V3OBr6 (No. 12) by r²SCAN+rVV10 → maximum atomic magnetic moment μ_max 2.51 μB, saturation magnetic polarisation Js 0.00 T, ferromagnetic stabilization energy relative to the lowest competing magnetic order -8 meV per magnetic atom
Rb2UTiO6 (No. 99) by HSE06 → computed band gap 3.51 eV
YAl2Si2 (No. 164) by r2SCAN → electrical resistivity of a square nanowire 8 nm wide at 300 K (r2SCAN) 20.3 μΩ cm
Th2MoC2 (P21/m) by r2SCAN → ΔEf -0.29 eV/atom
CdAs2 (No. 98) by Boltzmann equation in r²SCAN+rVV10 → r2SCAN BTE lattice thermal conductivity at 300 K, averaged over x, y and z 3.64 W/m·K, vdW-corrected r2SCAN lattice thermal conductivity κ_lat with 50 nm grains at 300 K 1.8 W/m·K
CaHgOCl2 (C2/m) by r²SCAN+rVV10 → dn_avg/dP 15.87 10⁻³ per GPa, maximum stress-optic constant C 22.6 per TPa, maximum acousto-optical figure of merit n⁶p²/(ρv³) for longitudinal sound waves 16.91 10⁻¹⁵ s³/kg, largest Brillouin scattering figure of merit n⁷p²/ρv 286.8 10⁻⁹ m² s/kg
Ta6PdAl (No. 200) by r²SCAN+rVV10 → ΔEf -0.16 eV/atom
NaAlSiO4 (No. 1) by r²SCAN+rVV10 → net magnetic moment μ 0.00 μB per atom